Calculated properties

crystal, symmetry, case, method, remark, result
a-La2Si2O7, -, "one Ne atom, site of lowest insertion energy in one supercell, nearest atom of the unperturbed glass 2.55 Å from its center, tightest contact Ne–O 2.59 Å", PBE0-D3(BJ) on r²SCAN+rVV10 geometries, not checked against measurements; a learned potential made the glass, "solution energy (relative to the free gas, negative if bound) 0.16 eV"
orthorhombic RhSi, Pnma, beryllium-on-rhodium substitution, PBEsol on r²SCAN geometries, not checked against measurements, "defect formation energy of dissolved Be, chemical potentials fixed by bulk Be and bulk Rh 2.20 eV"
hexagonal NbB2, P6/mmm, silver-on-niobium substitution, RPBE on r²SCAN geometries, not checked against measurements, "defect formation energy of dissolved Ag, chemical potentials fixed by bulk Ag and bulk Nb 4.31 eV"
tetragonal TiTaN2, I41/amd, "platinum interstitial, alloy with an ordered atomic arrangement", optB86b-vdW on r²SCAN geometries, not checked against measurements; it pushes an atom of N off its site, heat of solution of Pt from bulk platinum 9.12 eV
orthorhombic TiSi, Pnma, manganese interstitial, RPBE on r²SCAN geometries, not checked against measurements, heat of solution of Mn from bulk manganese 2.68 eV
hexagonal TaN, P-62m, "nickel-on-tantalum substitution, lowest-energy inequivalent site, rich limits bounded by the elemental phases or spontaneous vacancy formation, competing compounds not considered", RPBE on r²SCAN geometries, not checked against measurements; may not be converged with the cell's size, "solution energy of Ni under Ta-rich conditions, relative to bulk Ni 3.10 eV; solution energy of Ni under N-rich conditions, relative to bulk Ni 1.13 eV"
tetragonal WSi2, I4/mmm, "bound F–vacancy pair, with the vacancy on the W site,, relative to the defect-free crystal, F adjacent to 1 Si, HF as F source and H2 as by-product, pure W as reservoir for the removed W", RPBE on rescaled r²SCAN geometries, not checked against measurements; vacancy energies converge slowly with the cell's size in this crystal, solution energy without ZPE correction 4.40 eV; solution energy including r2SCAN zero-point energy 4.35 eV
cubic ZrC, Fm-3m, silver-on-zirconium substitution, r²SCAN, not checked against measurements, "defect formation energy of dissolved Ag, chemical potentials fixed by bulk Ag and bulk Zr 7.53 eV"
added Ge atom in a-SiOCN (11% H), -, "in the 0 charge state, mean over the most stable site of each cell", HSE06 on r²SCAN geometries, not checked against measurements; the glass is a bond-switching model, solution energy with a gas-phase Ge atom as reference -2.13 eV
cubic W, Pm-3n, "carbon interstitial, ground-state site, C–W coordination number 5, carbon uptake from CH4 with H2 evolution", PBEsol on rescaled r²SCAN geometries, the same calculation in r2SCAN missed its lab check on heats of solution, solution energy without ZPE correction 3.09 eV; solution energy including r2SCAN zero-point energy 2.55 eV
an extra W atom in borosilicate glass with four B to 15 Si, -, "charge +1, Fermi level at mid-gap, mean over cells' lowest sites", r²SCAN, not checked against measurements; the glass is a bond-switching model, insertion energy relative to bulk W 5.86 eV; solution energy with a gas-phase W atom as reference -2.07 eV
an extra Sb atom in amorphous W4N, -, "relaxed from the largest voids, mean over sites", r²SCAN, not checked against measurements; a learned potential made the glass, insertion energy relative to bulk Sb 1.86 eV
additional platinum atom in the amorphous W2C matrix, -, "initially placed in the largest voids and relaxed, averaged over sites", PBEsol on r²SCAN geometries, "not checked against measurements; a learned potential made the glass; an estimate, as the glass settled further at some sites", insertion energy relative to bulk Pt 0.36 eV
Nb2N, P-31m, "Ge on N's site, the lowest of the inequivalent sites, rich limits set by the pure elements or spontaneous vacancies, ignoring other compounds", RPBE on r²SCAN geometries, not checked against measurements, "solution energy of Ge under Nb-rich conditions, relative to bulk Ge 2.43 eV; solution energy of Ge under N-rich conditions, relative to bulk Ge 4.87 eV"
Ti2CN, I41/amd, "Cl trapped at a vacancy of Ti, Cl next to 5 Ti and 4 C and 5 N, host C displaced off the lattice sites, including the vacancy's formation, Cl taken from Cl2 gas, removed Ti referred to the pure element", r²SCAN+rVV10 on rescaled r²SCAN geometries, not checked against measurements, solution energy without ZPE correction 6.56 eV; solution energy including r2SCAN zero-point energy 6.61 eV
RhAl, Pm-3m, "He trapped at a vacancy of Rh, He next to 8 Al and 6 Rh, including the vacancy's formation, He taken from He gas, removed Rh referred to the pure element", r²SCAN+rVV10 on rescaled r²SCAN geometries, not checked against measurements, solution energy without ZPE correction 3.56 eV; solution energy including r2SCAN zero-point energy 3.66 eV
orthorhombic TiSi2, Cmcm, "bound Br–vacancy pair, with the vacancy on the Si site,, lowest-energy V_Si site, Br coordination: 4 Ti + 8 Si, incl. E_f(V_Si), μ_Br from Br2(g), μ_Si from pure Si", r²SCAN, not checked against measurements, solution energy without ZPE correction 3.07 eV; E_sol (with ZPE) 3.09 eV
cubic Mo3Si, Pm-3n, bismuth-on-molybdenum substitution, PBEsol on r²SCAN geometries, not checked against measurements, "defect formation energy of dissolved Bi, chemical potentials fixed by bulk Bi and bulk Mo 4.97 eV"
a-GeS2, -, "one HF molecule, site of lowest insertion energy in one supercell, nearest atom of the unperturbed glass 2.52 Å from its center, tightest contact H–S 1.92 Å", r²SCAN on r²SCAN+rVV10 geometries, not checked against measurements; a learned potential made the glass, "solution energy (relative to the free gas, negative if bound) -0.55 eV"
hexagonal HfB2, P6/mmm, "zinc-on-boron substitution, chemical-potential range limited by precipitation of the pure elements or by vacancies forming spontaneously, without other compounds as competing phases", r²SCAN, not checked against measurements; may not be converged with the cell's size, "solution energy of Zn under Hf-rich conditions, relative to bulk Zn 1.45 eV; solution energy of Zn under B-rich conditions, relative to bulk Zn 3.05 eV"
additional silver atom in the amorphous InGaZnO4 matrix, -, "net charge +2, Fermi energy at midgap, cell average over ground-state sites", HSE06 on r²SCAN geometries, not checked against measurements; a learned potential made the glass, solution energy with a gas-phase Ag atom as reference -1.98 eV
additional silicon atom in the amorphous Cu50Zr50 matrix, -, "initially placed in the largest voids and relaxed, averaged over sites", PBEsol on r²SCAN geometries, not checked against measurements; a learned potential made the glass, insertion energy relative to bulk Si -1.23 eV; solution energy at the easiest hop's saddle against bulk Si -0.38 eV
single Bi atom inserted into an amorphous SiN:H network with 20 at.% H, -, "net charge -1, Fermi energy at midgap, cell average over ground-state sites", PBEsol on r²SCAN geometries, not checked against measurements; the glass is a bond-switching model; the guest binds to a flaw of the glass in some cells; this method may prefer other sites, insertion energy relative to bulk Bi 2.10 eV; solution energy with a gas-phase Bi atom as reference -0.80 eV
cubic Al, Fm-3m, substitutional lithium, PBEsol on r²SCAN geometries, not checked against measurements, heat of solution of Li from bulk lithium -0.35 eV